According to HISS, a threefold-coordinated Ga with a dangling bond, bonded to two As and one O, near the interface of Al$_2$O$_3$ on the cation-terminated In$_{0.5}$Ga$_{0.5}$As(001) surface (0.5 Å into the In0.5Ga0.5As from interface 1, the upper cation-terminated (001) face of In0.5Ga0.5As against Al2O3, total charge 0, reaction: Ga• + HF → Ga-F + H) (remark: one path at one site in one model; the released atom ends up bonded, not free; an end point may not be fully relaxed; the path dips below its start; the reactants have a lower arrangement; not checked against measurements) has an E$_{IS}$ − E(DB⁰) − E(HF, gas) of -0.32 eV.